| compound | system | functional | remark | result |
|---|---|---|---|---|
| Si(100)-(2×1) slab fully H-capped at the dimers, one H per dimer atom | etch step H2O2(g) → H2O (near the surface, with no covalent bond to it) + O (on a further Si and a further Si), with the surface's Si-Si parted (the first reaction of H2O2 near the Si-Ge back bond of (*Ge)2(*GeH)SiH; Ge in place of three of the site's Si neighbours), A = 1.18 nm² per surface cell | transition-state theory on HSE06-D3(BJ)//r2SCAN+rVV10 | r2SCAN+rVV10 missed its lab check on barriers; another bond may react more easily | log10 of the rate in s⁻¹ at which a free site reacts over the barrier with the gas at 1 Torr, 25 °C -12.8; log10 of the rate in s⁻¹ at which a free site reacts over the barrier with the gas at 1 Torr, 250 °C -6.3; log10 of the rate in s⁻¹ at which a free site reacts over the barrier with the gas at 1 Torr, 600 °C -2.7; lg(k/s⁻¹) at 25 °C, reactant already adsorbed -6.4; lg(k/s⁻¹) at 250 °C, reactant already adsorbed 1.5; lg(k/s⁻¹) at 600 °C, reactant already adsorbed 5.8 |
| crystalline SiO2 in the α-cristobalite form, (101) face, with 4.9 F atoms/nm² | ligand transfer F* + SiCl4 → Cl* + SiFCl3, which hands Cl to a top Si atom (originally bonded to 3 O and 1 F), A = 1.63 nm² per surface cell | transition-state theory on ωB97M-V//r2SCAN+rVV10 with a CCSD(T) cluster correction | r2SCAN+rVV10 missed its lab check on barriers | log10 of the rate in s⁻¹ at which a free site reacts over the barrier with the gas at 1 Torr, 150 °C -23.1; log10 of the rate in s⁻¹ at which a free site reacts over the barrier with the gas at 1 Torr, 250 °C -18.5; log10 of the rate in s⁻¹ at which a free site reacts over the barrier with the gas at 1 Torr, 350 °C -15.4; lg(k/s⁻¹) at 150 °C, reactant already adsorbed -16.0; lg(k/s⁻¹) at 250 °C, reactant already adsorbed -10.7; lg(k/s⁻¹) at 350 °C, reactant already adsorbed -7.1 |
| a-InGaZnO4 with 6.9 OH/nm² | reaction O-GaMe2* + H2O → O-GaMe(OH)* + CH4 (co-reactant's ligand exchange; following O-H* + GaMe3 → O-GaMe2* + CH4; the grafted Ga is bonded to two O of the surface), lateral cell area of 1.16 nm² | transition-state theory on RPBE//r2SCAN+rVV10 | r2SCAN+rVV10 missed its lab check on barriers; a lower path may exist; one patch of a glass that a learned potential made; other bonds change too; the barrier may be largely the molecule's release from another site | decadic logarithm of the rate per available site in 1/s, from the gas phase over the barrier, at 1 Torr and 100 °C -13.2; decadic logarithm of the rate per available site in 1/s, from the gas phase over the barrier, at 1 Torr and 200 °C -10.1; decadic logarithm of the rate per available site in 1/s, from the gas phase over the barrier, at 1 Torr and 300 °C -8.0; decadic logarithm of the rate per available site in 1/s, from the gas phase over the barrier, at 1 Torr and 400 °C -6.6 |
| (100) facet of HfF4 | ligand transfer F* + B(CH3)3 → CH3* + BF(CH3)2, which hands CH3 to a top Hf atom (originally bonded to 6 F), A = 1.52 nm² per surface cell | transition-state theory on r2SCAN+rVV10 | this method missed its lab check on barriers; the products lie above the transition state | log10 of the rate in s⁻¹ at which a free site reacts over the barrier with the gas at 1 Torr, 150 °C -1.8; log10 of the rate in s⁻¹ at which a free site reacts over the barrier with the gas at 1 Torr, 250 °C -1.6; log10 of the rate in s⁻¹ at which a free site reacts over the barrier with the gas at 1 Torr, 350 °C -1.4; lg(k/s⁻¹) at 150 °C, reactant already adsorbed 5.7; lg(k/s⁻¹) at 250 °C, reactant already adsorbed 6.6; lg(k/s⁻¹) at 350 °C, reactant already adsorbed 7.3 |
| Cl-passivated Si(001)-2×1 | reaction BH3(g) + Cl* → BH2* + HCl(g) (exchange with a surface group; the two bonds swap partners) at a surface Ge atom next to Si, lateral cell size 2.36 nm² | transition-state theory on HSE06-D3(BJ)//r2SCAN+rVV10 with a ωB97M-V cluster correction | not checked against measurements | decadic logarithm of the rate of passage over the barrier (s⁻¹ per empty site) starting from gas at 1 Torr and 400 °C -10.6; decadic logarithm of the rate of passage over the barrier (s⁻¹ per empty site) starting from gas at 1 Torr and 600 °C -7.5; decadic logarithm of the rate of passage over the barrier (s⁻¹ per empty site) starting from gas at 1 Torr and 800 °C -5.5; decadic logarithm of the rate of passage over the barrier (s⁻¹ per empty site) starting from gas at 1 Torr and 1000 °C -4.2 |
| F-Ge(100) surface (2×1, 1 F on each dimer atom) | etch step (*Ge)2(*GeF)GeF + HF(g) → (*Ge)(*GeF)GeF2 + *GeH (HF breaking the Ge-Ge back bond), 1.28 nm² slab model | transition-state theory on RPBE//r2SCAN+rVV10 | r2SCAN+rVV10 missed its lab check on barriers | log base 10 of the number of barrier crossings per second per open site from the gas at 25 °C and 1 Torr -21.7; log base 10 of the number of barrier crossings per second per open site from the gas at 250 °C and 1 Torr -11.1; log base 10 of the number of barrier crossings per second per open site from the gas at 600 °C and 1 Torr -5.3 |
| pristine TiO2-terminated (001) facet of SrTiO3 in its tetragonal phase | etch step Cl2(g) → Cl (on 1 O and 1 Ti) + Cl (on 1 Ti) (Cl2 breaking its Cl-Cl bond), A = 1.21 nm² per surface cell | transition-state theory on RPBE//r2SCAN+rVV10 | not checked against measurements; a lower path may exist | log10 of the rate in s⁻¹ at which a free site reacts over the barrier with the gas at 1 Torr, 25 °C -6.2; log10 of the rate in s⁻¹ at which a free site reacts over the barrier with the gas at 1 Torr, 250 °C -2.8; log10 of the rate in s⁻¹ at which a free site reacts over the barrier with the gas at 1 Torr, 600 °C -0.8; lg(k/s⁻¹) at 25 °C, reactant already adsorbed 3.0 |
| β-phase Si3N4 (0001) surface functionalized with NH2 at 6.0 groups/nm² and NH at 6.0 groups/nm² | etch step (*N)2(*NH)Si(OH) + H2O(g) → (*N)2Si(OH)2···*NH2 (H2O adding across the Si-N back bond (to *NH), with a neighbouring group of the surface as the proton's relay), 1.50 nm² slab model | transition-state theory on HSE06-D3(BJ)//r2SCAN+rVV10 with a ωB97M-V cluster correction | r2SCAN+rVV10 missed its lab check on barriers | log base 10 of the number of barrier crossings per second per open site from the gas at 25 °C and 1 Torr -27.7; log base 10 of the number of barrier crossings per second per open site from the gas at 250 °C and 1 Torr -15.4; log base 10 of the number of barrier crossings per second per open site from the gas at 600 °C and 1 Torr -8.7; log10 of the rate constant in s⁻¹ for passage from the adsorbed state through the TS at 25 °C -25.6; log10 of the rate constant in s⁻¹ for passage from the adsorbed state through the TS at 250 °C -10.0; log10 of the rate constant in s⁻¹ for passage from the adsorbed state through the TS at 600 °C -1.8 |
| adsorbate-free m-WO3(001) | etch step CH3Cl(g) → CH3 (on 1 O) + Cl (on 1 W) (CH3Cl breaking its C-Cl bond), A = 1.08 nm² per surface cell | transition-state theory on r2SCAN+rVV10 | not checked against measurements | log10 of the rate in s⁻¹ at which a free site reacts over the barrier with the gas at 1 Torr, 250 °C -9.0; log10 of the rate in s⁻¹ at which a free site reacts over the barrier with the gas at 1 Torr, 600 °C -4.7; lg(k/s⁻¹) at 25 °C, reactant already adsorbed -16.7; lg(k/s⁻¹) at 250 °C, reactant already adsorbed -4.4; lg(k/s⁻¹) at 600 °C, reactant already adsorbed 2.2 |
| fluorinated monoclinic HfO2(-111) surface at a F coverage of 18.3 nm⁻² | ligand transfer F* + Zn(CH3)2 → CH3* + ZnF(CH3), which hands CH3 to a top Hf atom (originally bonded to 5 F and 3 O), A = 1.31 nm² per surface cell | transition-state theory on HSE06-D3(BJ)//r2SCAN+rVV10 | r2SCAN+rVV10 missed its lab check on barriers; a lower path may exist; the products lie above the transition state; the starting site has a lower form; the surface is metastable, as it has a lower form | log10 of the rate in s⁻¹ at which a free site reacts over the barrier with the gas at 1 Torr, 150 °C -2.9; log10 of the rate in s⁻¹ at which a free site reacts over the barrier with the gas at 1 Torr, 250 °C -2.2; log10 of the rate in s⁻¹ at which a free site reacts over the barrier with the gas at 1 Torr, 350 °C -1.6; lg(k/s⁻¹) at 150 °C, reactant already adsorbed 2.4; lg(k/s⁻¹) at 250 °C, reactant already adsorbed 4.1; lg(k/s⁻¹) at 350 °C, reactant already adsorbed 5.3 |
| clean GaAs(110) | reaction Zn(CH3)2(g) → ZnCH3* + CH3* (dissociative adsorption; ZnCH3 goes to the As atom and CH3 to the Ga atom) at two top atoms that surface each other across a trough (bare Ga and bare As), 1.35 nm² cell | transition-state theory on ωB97M-V//r2SCAN+rVV10 | r2SCAN+rVV10 missed its lab check on barriers | decadic logarithm of the rate per available site in 1/s, from the gas phase over the barrier, at 1 Torr and 700 °C 4.5; common logarithm of the rate constant in s⁻¹ for the adsorbed reactant to cross the barrier at 400 °C 11.8; common logarithm of the rate constant in s⁻¹ for the adsorbed reactant to cross the barrier at 550 °C 11.9; common logarithm of the rate constant in s⁻¹ for the adsorbed reactant to cross the barrier at 700 °C 12.0 |
| unpassivated, adsorbate-free Si(001) surface, 2×1 | reaction GeH4(g) → GeH3* + H* (dissociative adsorption; GeH3 goes to the P atom and H to the Si atom) at the two atoms of one dimer (bare Si and bare P), lateral cell area of 2.36 nm² | transition-state theory on HSE06-D3(BJ)//r2SCAN+rVV10 | r2SCAN+rVV10 missed its lab check on barriers; its electronic state is in doubt | decadic logarithm of the rate per available site in 1/s, from the gas phase over the barrier, at 1 Torr and 400 °C 1.7; decadic logarithm of the rate per available site in 1/s, from the gas phase over the barrier, at 1 Torr and 600 °C 2.0; decadic logarithm of the rate per available site in 1/s, from the gas phase over the barrier, at 1 Torr and 800 °C 2.3; decadic logarithm of the rate per available site in 1/s, from the gas phase over the barrier, at 1 Torr and 1000 °C 2.5 |